{"formula": "AB-type thermal ALD process (A = Rh(C2H4)2Cp, B = SiH2Cl2) for RhSi on Si-terminated RhSi(011) in the MnP structure (lattice constants b < a < c)", "case": "doses: 10 Pa for 2 s then 100 Pa for 10 s, with 5 s purges", "xc": "a mean-field microkinetic model on rev-vdW-DF2 (worse than guessing on published processes)", "remark": "this model missed its lab check; the model has no sink for the precursor's carbon, so any that stays limits growth; some by-products' volatility is assumed; no growth of RhSi, with solid SiC favoured; that may be false, as this functional puts deposition too far uphill", "net Rh growth per cycle (200 °C) [atoms/nm²]": 0.00, "net Si growth per cycle (200 °C) [atoms/nm²]": 0.00}
{"formula": "thermal atomic layer deposition of Rh on Rh(211) using [RhCl(CO)2]2 and H2O", "case": "doses: 10 Pa for 2 s then 100 Pa for 10 s, with 5 s purges", "xc": "a mean-field microkinetic model on RPBE//rev-vdW-DF2 (worse than guessing on published processes)", "remark": "this model missed its lab check; every site acts as a step edge in the model; the model has no sink for the precursor's carbon, so any that stays limits growth; unlimited, CVD-like growth from an endless supply of gas; growth may be false, as it's under a layer whose volatility is assumed", "net Rh growth per cycle (200 °C) [atoms/nm²]": 7.0, "net Rh growth per cycle (300 °C) [atoms/nm²]": 1100}